DFT results

When monoclinic (P21/c) Hf0.5Zr0.5O2 with Sr on 6.25% of the cation sites and W on 6.25% of the cation sites (stress-free, one quasi-random Hf14Zr14Sr2W2O64 cell) is calculated with r2SCAN+rVV10 (remark: not checked against measurements), the energy difference from the polar Pca2_1 phase, E − E(Pca2_1) is -19.3 meV per formula unit.
We ran DFT-LDA on HfO$_2$:Y,Mo (12.5 and 6.25 cat%, respectively) in the monoclinic P21/c phase (zero stress, one Hf$_{26}$Y$_4$Mo$_2$O$_{64}$ special quasirandom structure (SQS)) (remark: not checked against measurements) and found that its energy difference from the polar Pca2_1 phase, E − E(Pca2_1) is -39.3 meV per formula unit.
When tetragonal (P42/nmc) Hf0.5Zr0.5O2 with La on 6.25% of the cation sites and P on 6.25% of the cation sites (stress-free, one quasi-random Hf14Zr14La2P2O64 cell) is calculated with GGA-PBEsol (remark: the same calculation in r2SCAN+rVV10 missed its lab check; the polar phase is strongly distorted; a more distorted form of the stress-free polar phase is lower; the tetragonal cell is distorted, and is tetragonal only on average), the energy difference from the polar Pca2_1 phase, E − E(Pca2_1) is -113.9 meV per formula unit.
When HfO$_2$:Sc,P (9.38 and 9.38 cat%, respectively) in the monoclinic P21/c phase (zero stress, one Hf$_{26}$Sc$_3$P$_3$O$_{64}$ special quasirandom structure (SQS)) is calculated with r2SCAN+rVV10 (remark: not checked against measurements), the energy difference from the polar Pca2_1 phase, E − E(Pca2_1) is -31.3 meV per formula unit.
We ran r2SCAN+rVV10 on tetragonal ZrO$_2$ (P42/nmc) with cation sites 6.25% occupied by La and O sites 1.56% vacant for compensation and 3.12% vacant uncompensated (zero stress, one Zr$_{30}$La$_2$O$_{61}$ special quasirandom structure (SQS)) (remark: this method missed its lab check) and found that its energy difference from the polar Pca2_1 phase, E − E(Pca2_1) is -14.1 meV per formula unit.
When ZrO$_2$:La,W (6.25 and 3.12 cat%, respectively) in the monoclinic P21/c phase (zero stress, one Zr$_{29}$La$_2$WO$_{64}$ special quasirandom structure (SQS)) is calculated with r2SCAN+rVV10 (remark: not checked against measurements), the energy difference from the polar Pca2_1 phase, E − E(Pca2_1) is -14.1 meV per formula unit.
When monoclinic (P21/c) ZrO$_2$ where Y occupies 3.12% of the cation sites and Cl occupies 1.56% of the anion sites (zero stress, one Zr$_{31}$YO$_{63}$Cl special quasirandom structure (SQS)) is calculated with DFT-LDA (remark: not checked against measurements), the energy difference from the polar Pca2_1 phase, E − E(Pca2_1) is -43.4 meV per formula unit.
When orthorhombic antipolar Hf$_{0.75}$Zr$_{0.25}$O$_2$ (space group No. 61, Pbca) containing gallium on 12.5% of its cation sites and charge-balancing oxygen vacancies on 3.12% of its O sites (zero stress, one Hf$_{21}$Zr$_7$Ga$_4$O$_{62}$ special quasirandom structure (SQS)) is calculated with HSE06 on r2SCAN+rVV10 geometries (remark: not checked against measurements), the energy difference from the polar Pca2_1 phase, E − E(Pca2_1) is 28.2 meV per formula unit.
When monoclinic (P21/c) ZrO2 with Mg on 3.12% of the cation sites, compensating vacancies on 1.56% of the O sites and uncompensated vacancies on 1.56% of the O sites (stress-free, one quasi-random Zr31MgO62 cell) is calculated with r²SCAN (remark: not checked against measurements), the energy difference from the polar Pca2_1 phase, E − E(Pca2_1) is -43.1 meV per formula unit.